Q: What does r2SCAN+U give for FeF2 [Pbca]?
A: The electron density-of-states effective mass is 0.54 m_0, the effective density of states for electrons at T = 300 K is 1e+19 cm^-3, the CB1–CB2 separation within the CBM spin channel is 0.52 eV, the mh* is 44 m_0, the density of states effective mass of holes is 23 m_0 and the effective DOS Nv (T = 300 K) is 2.8e+21 cm^-3.

Task: estimate the r2SCAN result for TbAlTeO₆ [P312].
Answer: electron density-of-states effective mass 0.54 m_0, effective density of states for electrons at T = 300 K 1e+19 cm^-3, energy offset of the second conduction band from the first 3.06 eV, mh* 4.5 m_0, density of states effective mass of holes 14 m_0 and effective DOS Nv (T = 300 K) 1.3e+21 cm^-3

Q: What does r2SCAN give for Ba₄Sm₄Zn₃PtO₁₅ [P6₃mc]?
A: The electron density-of-states effective mass is 6.8 m_0, the effective density of states for electrons at T = 300 K is 4.5e+20 cm^-3, the energy offset of the second conduction band from the first is 0.00 eV, the mh* is 12 m_0, the density of states effective mass of holes is 16 m_0 and the effective DOS Nv (T = 300 K) is 1.6e+21 cm^-3.

Q: What does r2SCAN give for YBiO₃ [C2/m]?
A: The electron density-of-states effective mass is 1.3 m_0, the effective density of states for electrons at T = 300 K is 3.7e+19 cm^-3, the energy offset of the second conduction band from the first is 0.17 eV, the mh* is 2.5 m_0, the density of states effective mass of holes is 4.5 m_0 and the effective DOS Nv (T = 300 K) is 2.4e+20 cm^-3.

Task: estimate the r2SCAN+rVV10 result for Rb₂SiSe₄ [C2/m].
Answer: electron density-of-states effective mass 1.8 m_0, effective density of states for electrons at T = 300 K 5.9e+19 cm^-3, energy offset of the second conduction band from the first 0.34 eV, mh* 1.2 m_0, density of states effective mass of holes 2.7 m_0 and effective DOS Nv (T = 300 K) 1.1e+20 cm^-3

Q: What does r2SCAN+rVV10 give for K₂AgCeCl₈ [P1̄]?
A: The electron density-of-states effective mass is 15 m_0, the effective density of states for electrons at T = 300 K is 1.5e+21 cm^-3, the CB1–CB2 separation within the CBM spin channel is 0.08 eV, the density of states effective mass of holes is 17 m_0, the effective DOS Nv (T = 300 K) is 1.8e+21 cm^-3 and the VB1–VB2 splitting in the spin channel of the VBM is 0.34 eV.

Task: estimate the r2SCAN result for Hf3N4 [R-3m].
Answer: electron density-of-states effective mass 1.9 m_0, effective density of states for electrons at T = 300 K 6.5e+19 cm^-3, energy offset of the second conduction band from the first 2.17 eV, mh* 0.44 m_0, density of states effective mass of holes 0.43 m_0 and effective DOS Nv (T = 300 K) 7.1e+18 cm^-3

Q: What does r2SCAN+rVV10 give for α-S [Fddd]?
A: The electron density-of-states effective mass is 2.7 m_0, the effective density of states for electrons at T = 300 K is 1.1e+20 cm^-3, the energy offset of the second conduction band from the first is 0.00 eV, the mh* is 1.5 m_0, the density of states effective mass of holes is 1.7 m_0 and the effective DOS Nv (T = 300 K) is 5.8e+19 cm^-3.

Task: estimate the r2SCAN+rVV10 result for Rb₂K₃InI₆ [C2/m].
Answer: electron density-of-states effective mass 1.5 m_0, effective density of states for electrons at T = 300 K 4.7e+19 cm^-3, energy offset of the second conduction band from the first 0.35 eV, mh* 2.9 m_0, density of states effective mass of holes 4.0 m_0 and effective DOS Nv (T = 300 K) 2e+20 cm^-3

Q: What does r2SCAN give for BaMg2CrN4 [Pmn21]?
A: The electron density-of-states effective mass is 7.6 m_0, the effective density of states for electrons at T = 300 K is 5.3e+20 cm^-3, the energy offset of the second conduction band from the first is 0.00 eV, the mh* is 1.6 m_0, the density of states effective mass of holes is 2.1 m_0 and the effective DOS Nv (T = 300 K) is 7.9e+19 cm^-3.

Q: What does r2SCAN+rVV10 give for BiF₅ [I4/m]?
A: The electron density-of-states effective mass is 0.93 m_0, the effective density of states for electrons at T = 300 K is 2.2e+19 cm^-3, the mh* is 11 m_0, the density of states effective mass of holes is 20 m_0, the effective DOS Nv (T = 300 K) is 2.2e+21 cm^-3 and the splitting of the top two valence bands is 0.08 eV.

Q: What does r2SCAN+rVV10 give for KCdP [P4/nmm]?
A: The electron density-of-states effective mass is 0.16 m_0, the effective density of states for electrons at T = 300 K is 1.6e+18 cm^-3, the energy offset of the second conduction band from the first is 0.08 eV, the mh* is 0.57 m_0, the density of states effective mass of holes is 2.8 m_0 and the effective DOS Nv (T = 300 K) is 1.2e+20 cm^-3.

Q: What does r2SCAN+rVV10 give for In₂SiS₃ [P1̄]?
A: The electron density-of-states effective mass is 1.2 m_0, the effective density of states for electrons at T = 300 K is 3.1e+19 cm^-3, the energy offset of the second conduction band from the first is 0.42 eV, the mh* is 0.49 m_0, the density of states effective mass of holes is 0.91 m_0 and the effective DOS Nv (T = 300 K) is 2.2e+19 cm^-3.

Q: What does r2SCAN give for AuAlS₂ [Cc]?
A: The electron density-of-states effective mass is 0.43 m_0, the effective density of states for electrons at T = 300 K is 7.2e+18 cm^-3, the energy offset of the second conduction band from the first is 0.63 eV, the mh* is 0.47 m_0, the density of states effective mass of holes is 0.62 m_0 and the effective DOS Nv (T = 300 K) is 1.2e+19 cm^-3.

Task: estimate the r2SCAN+rVV10 result for Cs₂H₂F [C2/m].
Answer: electron density-of-states effective mass 0.60 m_0, effective density of states for electrons at T = 300 K 1.2e+19 cm^-3, energy offset of the second conduction band from the first 1.23 eV, mh* 3.4 m_0, density of states effective mass of holes 5.6 m_0 and effective DOS Nv (T = 300 K) 3.3e+20 cm^-3

Task: estimate the r2SCAN+rVV10 result for MgIn₂S₄ [I4̄2m].
Answer: electron density-of-states effective mass 0.23 m_0, effective density of states for electrons at T = 300 K 2.8e+18 cm^-3, energy offset of the second conduction band from the first 1.45 eV, mh* 1.1 m_0, density of states effective mass of holes 3.4 m_0 and effective DOS Nv (T = 300 K) 1.6e+20 cm^-3

Task: estimate the r2SCAN+rVV10 result for Rb₂Po [Fm3̄m].
Answer: electron density-of-states effective mass 0.27 m_0, effective density of states for electrons at T = 300 K 3.6e+18 cm^-3, energy offset of the second conduction band from the first 2.75 eV, mh* 11 m_0, density of states effective mass of holes 24 m_0 and effective DOS Nv (T = 300 K) 2.9e+21 cm^-3

Q: What does r2SCAN+rVV10 give for Ba₂Ta₂S₇ [C2/m]?
A: The electron density-of-states effective mass is 1.8 m_0, the effective density of states for electrons at T = 300 K is 6.1e+19 cm^-3, the energy offset of the second conduction band from the first is 0.13 eV, the mh* is 2.1 m_0, the density of states effective mass of holes is 2.6 m_0 and the effective DOS Nv (T = 300 K) is 1.1e+20 cm^-3.

Task: estimate the r2SCAN+rVV10 result for Na₄Au₂BiSb [Amm2].
Answer: electron density-of-states effective mass 0.58 m_0, effective density of states for electrons at T = 300 K 1.1e+19 cm^-3, energy offset of the second conduction band from the first 0.14 eV, mh* 0.30 m_0, density of states effective mass of holes 1.3 m_0 and effective DOS Nv (T = 300 K) 3.7e+19 cm^-3

Task: estimate the r2SCAN+rVV10 result for Rb₃Sc₂NpS₆ [C2/m].
Answer: electron density-of-states effective mass 1.2 m_0, effective density of states for electrons at T = 300 K 3.3e+19 cm^-3, CB1–CB2 separation within the CBM spin channel 0.04 eV, mh* 14 m_0, density of states effective mass of holes 10 m_0 and effective DOS Nv (T = 300 K) 7.9e+20 cm^-3

Q: What does r2SCAN give for KHSi₂O₅ [Pnma]?
A: The electron density-of-states effective mass is 0.51 m_0, the effective density of states for electrons at T = 300 K is 9.1e+18 cm^-3, the energy offset of the second conduction band from the first is 0.87 eV, the mh* is 17 m_0, the density of states effective mass of holes is 23 m_0 and the effective DOS Nv (T = 300 K) is 2.7e+21 cm^-3.

Q: What does r2SCAN give for Cd₃SeF₄ [Cc]?
A: The electron density-of-states effective mass is 0.28 m_0, the effective density of states for electrons at T = 300 K is 3.6e+18 cm^-3, the energy offset of the second conduction band from the first is 2.45 eV, the mh* is 4.8 m_0, the density of states effective mass of holes is 7.5 m_0 and the effective DOS Nv (T = 300 K) is 5.2e+20 cm^-3.

Task: estimate the r2SCAN result for Li₆OsN₄ [P4₂/nmc].
Answer: electron density-of-states effective mass 10 m_0, effective density of states for electrons at T = 300 K 8.1e+20 cm^-3, CB1–CB2 separation within the CBM spin channel 0.08 eV, mh* 7.4 m_0, density of states effective mass of holes 16 m_0 and effective DOS Nv (T = 300 K) 1.7e+21 cm^-3

Task: estimate the r2SCAN+U+rVV10 result for K3MnBr5 [I4/mcm].
Answer: electron density-of-states effective mass 1.1 m_0, effective density of states for electrons at T = 300 K 2.8e+19 cm^-3, CB1–CB2 separation within the CBM spin channel 0.07 eV, mh* 4.0 m_0, density of states effective mass of holes 2.9 m_0 and effective DOS Nv (T = 300 K) 1.3e+20 cm^-3